- Mg2PtGe (space group P63/mmc, no. 194): r2SCAN ΔHf -0.61 eV atom⁻¹
- NiGeSe (space group Pmn21, no. 31): r2SCAN ΔHf -0.31 eV atom⁻¹
- ScHgH (space group P4/nmm, no. 129): PBEsol ΔHf -0.60 eV atom⁻¹
- scandium(III) sulfide (Sc2S3) (space group I41/amd, no. 141), no spin: r2SCAN+rVV10 ΔHf -2.10 eV atom⁻¹ [experiment: Sc2S3 (Fddd): formation enthalpy -1171.5 kJ/mol (298 K)]
- tetragonal samarium vanadate (space group I41/amd, no. 141): r2SCAN ΔHf -3.29 eV atom⁻¹
- Te2Se (space group P3m1, no. 156): optB86b-vdW ΔHf 0.01 eV atom⁻¹
- LaYO2Se (space group P3m1, no. 156): r2SCAN ΔHf -3.38 eV atom⁻¹
- HgGaBSe4 (space group I-4): r2SCAN+rVV10 ΔHf -0.38 eV atom⁻¹
- Na2SnAs2 (space group I-42d): r2SCAN+rVV10 ΔHf -0.43 eV atom⁻¹
- sodium tetrachlorozincate (Na2ZnCl4) (space group I-42m, no. 121): r2SCAN ΔHf -1.75 eV atom⁻¹
- KSrGeP2 (space group Fmmm, no. 69): r2SCAN ΔHf -0.71 eV atom⁻¹
- sodium hexafluoroantimonate (NaSbF6) (space group Fm-3m, no. 225): r2SCAN+rVV10 ΔHf -2.74 eV atom⁻¹ [experiment: formation enthalpy -2060 kJ/mol (298 K)]
- La3BiO4F4 (space group P-43m, no. 215): r2SCAN ΔHf -3.54 eV atom⁻¹
- CsTlC4 (space group Immm, no. 71): r2SCAN+rVV10 ΔHf -0.05 eV atom⁻¹
- Li2TiTe3 (space group C2/m, no. 12): r2SCAN ΔHf -0.95 eV atom⁻¹
- LuPtSn (space group F-43m, no. 216): r2SCAN ΔHf -1.12 eV atom⁻¹